In4AlP3As2 (space group Imm2)
functional: evGW@r2SCAN
calculated bandgap: 1.51 eV

SrNiS2O (space group Cmcm)
functional: TASK
calculated bandgap: 0.00 eV

Hf3ZrN3(11-20) surface (space group R3m), film 8.0 angstroms in thickness
functional: HSE06 hybrid DFT
calculated bandgap: 0.00 eV

BaCaZnBi2 (space group Cmc21)
functional: HSE06 hybrid DFT
calculated bandgap: 0.41 eV

In2PBi(110) surface (space group I-42d), film 6.7 angstroms in thickness
functional: evGW0@r2SCAN
calculated bandgap: 1.11 eV

Ga2BN2P(100) surface (space group Imm2), film 4.8 angstroms in thickness
functional: r2SCAN+rVV10
calculated bandgap: 0.98 eV

NiRhF6 (space group R-3), (10-10) surface, 5.7 Å film
functional: DFT (PBEsol)
calculated bandgap: 0.00 eV

In2MnHfTiS6 (space group C2)
functional: HSE12s
calculated bandgap: 0.64 eV